InAlP2 in P-4m2, +1.5% biaxial strain in the (100) plane / GGA-PBEsol (remark: doubtful) / static dielectric constant: 12.3
orthorhombic PdGe2 in Pnnm / PET-OMat-S (machine-learned potential) / lowest optical phonon at the zone centre (negative if imaginary): 54.32 cm⁻¹
CoNiCu2 in I-4m2 / MACE-MPA-0 (machine-learned potential) / formation energy: 0.11 eV/atom
orthorhombic KLaZr2O6 in Imm2 / BEEF-vdW / volume: 14.3 Å³/atom
monoclinic La4SnGe3 in Cm, -2% biaxial strain in the (010) plane / WC / density of states within about 0.2 eV of the Fermi level: 0.910 states/eV per atom
orthorhombic magnesium tungstate in Cmcm / vdW-DF-cx / formation energy: -2.55 eV/atom [lab value: MgWO4 (P2/c): formation enthalpy -1515.9 kJ/mol (298.15 K, emf)]
Pt2S2SeTe in Pm / r2SCAN+D3(BJ) / lattice constant a: 5.046 Å / lattice constant b: 3.727 Å / lattice constant c: 6.463 Å / density: 9.028 g/cm³ / mean distance to the nearest neighbour: 2.481 Å / β of the conventional cell: 90.02 °
triclinic YLu2ScO6 in P1 / r²SCAN / lowest optical phonon at the zone centre (negative if imaginary): 88.92 cm⁻¹ / mean electronic relative permittivity: 3.912 / long-wavelength refractive index (mean over directions): 1.978
2H delafossite YCuO2, at 5 GPa / PBE0 / computed band gap: 4.87 eV [lab value: YCuO2 (phase not stated) at ambient pressure: optical gap 3.5 eV]
tetragonal BaRhCoSb2 in I-4m2 / WC / volume: 23.0 Å³/atom
tetragonal MgSn2S3 in I4/mmm / PET-OMAD-S (machine-learned potential) / lowest optical phonon at the zone centre (negative if imaginary): 41.55 cm⁻¹
orthorhombic BaCu2HfS4 in I222 / DD-RSH-CAM / computed band gap: 3.04 eV
BeZnCd2SeTe3 in Amm2 / r²SCAN / hole mass (harmonic mean over directions): 0.255 m_e / highest zone-centre vibration of the computed cell: 433.8 cm⁻¹ / energy of mixing from Be2Cd2SeTe3 and Zn2Cd2SeTe3 in the Amm2 structure: -8.549 meV/atom
monoclinic AgCdGaSe3 in Cm / HSE / volume: 26.5 Å³/atom
cubic Al3InAs4 in P-43m, at 6 GPa / MACE-MPA-0 (machine-learned potential) / volume: 23.1 Å³/atom
NaCl-type hafnium carbide, +1.5% uniaxial strain along [110] / PET-OMat-S (machine-learned potential) / volume: 12.6 Å³/atom
trigonal In3Ga5P8 in P3m1 / LDA / electron effective mass: 0.15 m_e
MnAu5 in P-62m, +6.75% shear strain between [0001] and [1-100] / PBEsol+SOC / density of states within about 0.2 eV of the Fermi level: 0.436 states/eV per atom / largest spin moment on one atom: 4.001 μB / largest orbital moment on one atom, in size: 0.011 μB
tetragonal SrCaAuSb in I-4m2 / r2SCAN+D3(BJ)-ATM / energy of mixing from Sr2AuSb and Ca2AuSb in the Fm-3m structure: 15.61 meV/atom
rhombohedral Cd2Pb3S2Te3 in R3m / PET-OMAD-S+D3(BJ) (machine-learned potential) / formation energy: -0.23 eV/atom
tetragonal B2AsSb in P-4m2, +4.5% shear strain between [100] and [001] / TM / computed band gap: 0.49 eV
Cu2InAuSn2 in P-4m2 / HISS / density of states within about 0.2 eV of the Fermi level: 0.292 states/eV per atom
paramontroseite vanadium dioxide, +5.4% shear strain between [001] and [100] / r²SCAN / mean distance to the nearest neighbour: 1.845 Å / shortest distance from O to its first shell of neighbours: 1.830 Å / longest distance from O to its first shell of neighbours: 2.126 Å
tetragonal LiRbNa2S2 in P4mm / SOGGA11 / electron effective mass: 0.58 m_e